{"compound": "Si(100)-(2×1) surface made up of H–Si–Si–OH dimers with all OH groups on one side of the row", "system": "band of the Si-O stretch of O bonded to Hf and Si (mixed with the Hf-O stretch of O bonded to Hf and Si; one mode per cell) at the reacting site after the step O-H* + HfCl4 → O-HfCl3* + HCl, in-plane cell area of 1.2 nm²", "method": "r2SCAN+rVV10", "remark": "not checked against measurements; this method's intensities are noisy on Si and Ge, and weak ones by twofold or more; the product may have lower forms", "integrated IR absorption intensity per cell, polarised along the surface normal [km/mol]": 250}
{"compound": "α-cristobalite SiO2(101) slab bearing 4.9 single silanols (≡Si-OH) per square nanometer of surface", "system": "band of the bend of OH bonded to Hf and Si (mixed with the Si-O stretch of O bonded to Hf and Si; 2 modes per cell) at the reacting site after the step O-HfCl3* + NH3 → O-HfCl2(NH2)* + HCl (earlier: HfCl4 binds at O-H and loses Cl as HCl), in-plane cell area of 1.6 nm²", "method": "PBEsol", "remark": "not checked against measurements; the product may have lower forms", "integrated IR absorption intensity per cell, polarised along the surface normal [km/mol]": 460}